r²SCAN ΔSCF on r²SCAN+rVV10 geometries run on Ir(111) slab with a p(2×2) array of O adatoms in threefold fcc positions (¼ monolayer), Cl atom (bonded to Al, and to Ir of the surface) of intact adsorbed AlCl3, coverage 0.98 per nm² (remark: not checked against measurements) finished: Cl 2p3/2 binding energy shift relative to Cl bonded to Al in gas-phase AlCl₃ (work function of the adsorbate-free surface added) = -2.23 eV, initial-state Cl 2p3/2 chemical shift referenced to Al-bonded Cl in the free AlCl₃ molecule, after adding the surface's pre-adsorption work function = 0.67 eV, Cl 2p3/2 final-state shift (screening part only) vs. Al-bonded Cl in AlCl₃(g), after adding the adsorbate-free surface work function = -2.90 eV
PBEsol ΔSCF on r²SCAN+rVV10 geometries run on bare α-Al2O3(0001), surface O atom (bonded to 3 Al, and to Si of the adsorbate; 0.1 Å above the adsorbate-free surface's top heavy atom) beside the adsorbed product of the step SiMe3Cl → SiMe3* + Cl*, coverage 0.73 per nm² (remark: its lab check passed, but had no case like this; the product may have lower forms) finished: O 1s BE (vs. E_vac of the adsorbate-free surface, one-point calibration to experiment) = 536.89 eV, ΔEB(O 1s) relative to the substrate line = 1.42 eV
HISS run on monoclinic HfO₂, Taᵢ center, net spin 0 μB at charge +3 and 1 μB at charge +2 (remark: the spin is unsure; a lower electronic state was found; such values missed their lab check) finished: PL FWHM (0 K, electron capture, initial charge +3) = 0.49 eV
r²SCAN+rVV10 run on free-standing graphene with a ten-atom hole (two fused rings) whose 8 rim atoms each carry one H, in a periodic sheet of 94 atoms finished: total magnetic moment μ_tot (spin contribution) = 0.00 Bohr magnetons, radius of the widest straight channel through the sheet (to the nuclei) = 2.15 Å, out-of-plane buckling = 0.02 Å, largest displacement of an atom as the defect relaxes = 0.33 Å
rev-vdW-DF2 run on MoCp(CO)(NO) adsorbed on Mo(110) precovered with 11.4 O per nm², 1.75 nm² cell (remark: the layer rearranges into a higher form than its reference, and a lower one may exist; the layer has a lower arrangement that the search missed) finished: shortest Mo_ads–Mo_surf distance = 2.71 angstrom, shortest interfacial C–Mo bond, adsorbate C to surface Mo = 2.34 angstrom, shortest interfacial O–Mo bond, adsorbate O to surface Mo = 2.14 angstrom, shortest interfacial N–Mo bond, adsorbate N to surface Mo = 1.99 angstrom, largest Mo-C bond length inside the adsorbate = 2.36 angstrom, longest C–C bond in the adsorbed species = 1.43 angstrom
r2SCAN run on melt-quenched amorphous InGaZnO₄ (quench rate 270 K/ps), 12 O atoms (those within 4 Å of the defect) at an O vacancy (charge 0; the missing O was bonded to 1 In, 1 Ga and 1 Zn; nearest metals Zn at 1.3 Å, Ga at 2.0 Å, In at 2.4 Å, Ga at 3.2 Å and Ga at 3.5 Å) (remark: not checked against measurements; a learned potential made the glass) finished: average initial-state O 1s core-level binding energy shift relative to the same atoms in the defect-free structure = 0.11 eV
RPBE//rev-vdW-DF2 run on reaction AlH2(dmap)* → AlH(dmap)* + H* on Al-terminated θ-CuAl2(001), dmap: 1-dimethylamino-2-propoxide (remark: this method puts whole depositions too far uphill) finished: energy change of the surface reaction, each species adsorbed on its own = 0.27 eV
r²SCAN+rVV10 run on clean β2(2×4)-reconstructed GaAs(001), reaction AsH3(g) → AsH2* + H* (dissociative adsorption) at the two atoms of one dimer (bare As and bare As), the dimer is a top one, 2.55 nm² cell (remark: not checked against measurements) finished: E_rxn (product vs. separated reactants) = 1.28 eV
transition-state theory on r²SCAN+rVV10 run on clean cobalt (0001) surface, reaction [C2H5O]* + MoO2Cl2 → Cl* + [C2H5O]MoO2Cl* at a full inhibitor layer of ethanol (bound by EtOH → C2H5O* + ½ H2; 5.4 per nm²), less one molecule per cell,, 1.47 nm² cell, gas at 10 Pa (remark: not checked against measurements; a lower path may exist; from a constrained structure, not a true saddle; the reference layer relaxed to a lower form; the top may be a constrained point on the way into the layer; with estimated vibrations) finished: Arrhenius Ea of the reaction from the adsorbed state at 400 °C = 1.91 eV, log10 of the first-order pre-exponential factor for reaction of the adsorbed species in s⁻¹ at 400 °C = 13.6, log10 of the first-order rate constant for reaction of the adsorbed species, in s⁻¹, at 400 °C = -0.7, log10 of the reverse rate constant in s⁻¹ at 400 °C = -3.3, log10 of the reactive sticking probability at 400 °C = -0.4
transition-state theory on r²SCAN+rVV10 run on clean copper (111) surface, reaction [C6H8]H* + RuO4 → [C6H8]ORuO2(OH)* at a full inhibitor layer of 1-hexyne (bound by BuCCH → C6H9* + ½ H2; 6.1 per nm²), 1.48 nm² cell, gas at 10 Pa (remark: not checked against measurements; an unconfirmed saddle; each molecule is taken to wait as the bound ion; the adsorbed precursor is ionized, so this holds only at about one per cell; with estimated vibrations) finished: log10 of the first-order pre-exponential factor for reaction of the adsorbed species in s⁻¹ at 250 °C = 12.3, log10 of the first-order rate constant for reaction of the adsorbed species, in s⁻¹, at 250 °C = 0.1
PBEsol ΔSCF on r²SCAN+rVV10 geometries run on CoSi₂(111) (bare, Si-Co-Si termination), Hf atom (in Cl3Hf; bonded to 3 Cl, and to 4 Si and 3 Co of the surface) of reacted HfCl4 (split into Cl3Hf (on Co and Si) and Cl (on Co and Si)), coverage 0.91 per nm² (remark: not checked against measurements; other products may be lower; less sure for a transition metal in a compound) finished: ΔBE(Hf 4f7/2) vs. Hf bonded to 4 Cl in gas-phase HfCl₄, after adding the work function Φ of the adsorbate-free surface = -3.23 eV
B3LYP-D4/C-PCM run on aqueous cleavage of the Ge-H bond of GeH(GeH3)2-H (a cluster model of germanium) by water (helped by NH3), 3 further explicit waters, etchant at 1 mol/L, direct path with no adduct (remark: this method missed its lab check; ωB97M-V's barriers for Ge and SiGe are far above those from measured etch rates) finished: ΔG at 25 °C from the lower to the upper of the two points defining the ωB97M-V barrier = 145.5 kJ mol⁻¹
scalar-relativistic Hartree-Fock run on isolated Ca⁰–Au⁰ atom pair, lowest electronic state found, relative to the separate atoms (remark: not checked against measurements) finished: interatomic potential energy U(r) at r = 1.3 Å = 45.82 eV, interatomic potential energy U(r) at r = 1.4 Å = 30.89 eV, interatomic potential energy U(r) at r = 1.5 Å = 20.88 eV, interatomic potential energy U(r) at r = 1.6 Å = 14.14 eV, interatomic potential energy U(r) at r = 1.8 Å = 6.336 eV, interatomic potential energy U(r) at r = 2 Å = 2.429 eV
LDA run on polar orthorhombic (Pca21) HfO2 with Sr on 3.12% of the cation sites and compensating vacancies on 1.56% of the O sites, (111) film at 0% biaxial strain, one quasi-random Hf31SrO63 cell, lowest unconstrained path found for polarization reversal in 32 formula units (remark: not checked against measurements) finished: polarization switching barrier = 50.7 meV per formula unit
r²SCAN-D4//ωB97X-D3(BJ) run on the gas-phase dissociative electron attachment e⁻ + Co(allyl)(CO) → Co(allyl)⁻ + CO (remark: not checked against measurements; a ground state's spin is unsure) finished: thermochemical threshold Eth(0 K) = 1.55 eV
scalar-relativistic r²SCAN run on isolated Ne⁰–Mg⁰ atom pair, lowest electronic state found, positive if the Mg end is positive finished: dipole moment at a separation of 2.4 Å = -1.37 D, dipole moment at a separation of 2.6 Å = -1.00 D, dipole moment at a separation of 2.8 Å = -0.71 D, dipole moment at a separation of 3 Å = -0.48 D, dipole moment at a separation of 3.25 Å = -0.29 D
transition-state theory on rev-vdW-DF2//r²SCAN+rVV10 run on clean TiN(100), reaction acetone → C3H6O* (in which its C bonds to the surface's N), 1.16 nm² cell, gas at 10 Pa (remark: this method missed its lab check on sticking probabilities; with estimated vibrations) finished: log10 of the first-order rate constant for reaction of the adsorbed species, in s⁻¹, at 250 °C = 9.2
harmonic transition-state theory on rev-vdW-DF2 run on decomposition of chemisorbed or physisorbed C₂H₅ to surface-bound C₂H₄ and H on Si/Ti-terminated Ti₅Si₃(0001) (remark: this method missed its lab check on barriers; the program warned about an electronic state; the barrier may be too low, as DFT didn't follow the whole path) finished: log10 k_fwd (s⁻¹) at 200 °C = 5.2, log10 k_fwd (s⁻¹) at 300 °C = 6.5, log10 k_fwd (s⁻¹) at 400 °C = 7.5, log10(k_rev/s⁻¹) at 300 °C, per site at unit coverages = -0.5
r²SCAN+rVV10 run on monoclinic (P21/c) Hf0.5Zr0.5O2 with Y on 12.5% of the cation sites and Ta on 12.5% of the cation sites, stress-free, one quasi-random Hf12Zr12Y4Ta4O64 cell (remark: not checked against measurements) finished: ΔE relative to the polar Pca2_1 phase = -21.9 meV per formula unit
B2GP-PLYP-D3(BJ)//ωB97X-D3(BJ) run on the gas-phase dissociative electron attachment e⁻ + MoOCl2 → MoCl2⁻ + O (remark: not checked against measurements) finished: thermochemical threshold Eth(0 K) = 4.53 eV
CCSD(T)//ωB97X-D3(BJ) run on gas-phase dissociative electron attachment e⁻ + ScMe3 → ScMe2 + CH3⁻ (remark: not checked against measurements) finished: thermochemical threshold Eth(0 K) = 2.98 eV
ωB97M-V//PBE0-D3(BJ) run on gaseous [Mo(NEtMe)4]2 finished: ground-state multiplicity = 1
r2SCAN run on stack of Al2O3 on cation-terminated In0.5Ga0.5As(001), interface 2, the lower cation-terminated (001) face of In0.5Ga0.5As against Al2O3 (remark: one small model of the interface; the alloy is an ordered stand-in; the same calculation in HSE06 missed its lab check) finished: ΔEV = EV(In₀.₅Ga₀.₅As) − EV(a-Al₂O₃) = 1.32 eV, ΔEC = EC(a-Al₂O₃) − EC(In₀.₅Ga₀.₅As) = 2.86 eV
r²SCAN+rVV10 run on oxygen-deficient Ga-doped rutile TiO₂ (2 Ti-site Ga and 1 O vacancy in 8 f.u.), lowest arrangement found, (001) film at -2% biaxial strain, space group Cm (remark: not checked against measurements) finished: mean distance between gallium and its coordinating neighbours = 1.911 angstrom, shortest Ga–ligand distance = 1.869 angstrom, effective number of nearest neighbors around Ga = 5, maximum Ga displacement from the ideal position = 0.34 angstrom, mean distance between titanium and its coordinating neighbours = 1.931 angstrom, shortest Ti–ligand distance = 1.754 angstrom